Simulation summary

La7GeN5 in Cmcm; r²SCAN; first-neighbor distance r(La–N) 2.41 Å; first-neighbor distance r(La–Ge) 3.01 Å
Ba3PtS2 in Immm; r2SCAN+rVV10; first-neighbor distance r(Ba–S) 3.18 Å; first-neighbor distance r(Ba–Pt) 3.19 Å
Ce2(CN2)N2 in P-3m1; r²SCAN; first-neighbor distance r(C–N) 1.23 Å; first-neighbor distance r(Ce–N) 2.29 Å
VCo8 in I4/mmm; r²SCAN; nearest-neighbour Co–Co distance 2.46 Å; first-neighbor distance r(V–Co) 2.51 Å
Sc5Al3C4 in P4/mbm; r²SCAN; first-neighbor distance r(Al–C) 2.01 Å; first-neighbor distance r(Sc–C) 2.27 Å; first-neighbor distance r(Sc–Al) 2.95 Å
NaNiCo3O8 in C2/m; r2SCAN+U; first-neighbor distance r(Co–O) 1.86 Å; first-neighbor distance r(Ni–O) 1.86 Å; first-neighbor distance r(Na–O) 2.42 Å
MnV4S8 in C2/m; r²SCAN; first-neighbor distance r(V–S) 2.32 Å; first-neighbor distance r(Mn–S) 2.51 Å
La3CoC4 in C2/m; r²SCAN; nearest-neighbour C–C distance 1.33 Å; first-neighbor distance r(Co–C) 1.80 Å; first-neighbor distance r(La–C) 2.61 Å
Mg3Au2In3 in P-62m; r²SCAN; first-neighbor distance r(Mg–Au) 2.83 Å; first-neighbor distance r(Au–In) 2.96 Å
HoRh2Si2 in I4/mmm; r²SCAN; first-neighbor distance r(Rh–Si) 2.38 Å; first-neighbor distance r(Ho–Si) 3.09 Å
ZnCN3H6I3 in P1; r2SCAN+rVV10; first-neighbor distance r(N–H) 1.01 Å; first-neighbor distance r(C–N) 1.33 Å; first-neighbor distance r(Zn–I) 2.56 Å
Ba3LuB9O18 in P63/m; r²SCAN; first-neighbor distance r(B–O) 1.32 Å; first-neighbor distance r(Lu–O) 2.22 Å; first-neighbor distance r(Ba–O) 2.71 Å
Rb2TmTe3O12 in R-3m; r²SCAN; first-neighbor distance r(Te–O) 1.86 Å; first-neighbor distance r(Tm–O) 2.19 Å; first-neighbor distance r(Rb–O) 3.17 Å
Rh3Bi2As2 in P21/c; r²SCAN; first-neighbor distance r(Rh–As) 2.42 Å; first-neighbor distance r(Rh–Bi) 2.71 Å
BaHgF4 in C2/c; r²SCAN; first-neighbor distance r(Hg–F) 2.11 Å; first-neighbor distance r(Ba–F) 2.64 Å
MnCu5Sn2 in P4/mmm; r²SCAN; nearest-neighbour Cu–Cu distance 2.66 Å; first-neighbor distance r(Cu–Sn) 2.66 Å; first-neighbor distance r(Mn–Cu) 2.72 Å